First-principles data

We ran GGA-PBEsol on MnAu2Ga in Fm-3m (on the lattice of MnRh2Ga) and found that its bulk modulus is 315 GPa.

When tetragonal Mg$_{6}$GaAl in P4/mmm, No. 123 is calculated with r2SCAN meta-GGA, the bulk modulus is 49 GPa.

When Ag2Mo2O7 in P-1 is calculated with r2SCAN meta-GGA, the bulk modulus is 65 GPa.

We ran GGA-PBEsol on CaRhFeP2 in I-4m2 and found that its bulk modulus is 133 GPa.

We ran PET-MAD-S 1.6 (machine-learned potential) on monoclinic Cu$_{3}$AlGa$_{2}$Te$_{6}$ in Cm, No. 8 (Cm order with 40% unlike pairs) and found that its bulk modulus is 50 GPa.

When hexagonal CeNiCd in P$\bar{6}$2m, No. 189 is calculated with MACE-MPA-0 (machine-learned potential), the bulk modulus is 71 GPa.

When tetragonal V$_{4}$AlSn in I422, No. 97 is calculated with GGA-PBEsol, the bulk modulus is 142 GPa.

When rhombohedral CaLa$_{2}$IrO$_{6}$ in R$\bar{3}$, No. 148 is calculated with GGA-PBEsol, the bulk modulus is 123 GPa.

When trigonal Hf$_{2}$SnSe$_{6}$ in P$\bar{3}$1m, No. 162 is calculated with BEEF-vdW, the bulk modulus is 21 GPa.

We ran r2SCAN meta-GGA on tetragonal CaCdGa$_{3}$ in I$\bar{4}$m2, No. 119 and found that its bulk modulus is 59 GPa.

We ran PET-OMat-S (machine-learned potential) on trigonal Mn$_{3}$Co$_{5}$Pd$_{2}$ in P3m1, No. 156 and found that its bulk modulus is 166 GPa.

When Sc3CoGa3Ge2 in P-62m is calculated with MACE-MPA-0 (machine-learned potential), the bulk modulus is 99 GPa.